DFT results

We ran r2SCAN meta-GGA on a Ga atom (bonded to 6 O; 3.85 Å from the defect) at interstitial H (charge -1; as H on metal; nearest metals Ga at 1.7 Å, Ga at 1.9 Å, Ga at 2.8 Å, Ga at 3.2 Å and Ga at 3.3 Å) in amorphous Ga2O3 (remark: such values missed their lab check; a learned potential made the glass; usually not the lowest form at this charge) and found that its ⁷¹Ga C_Q is 19.5 MHz and its electric field gradient asymmetry parameter is 0.62.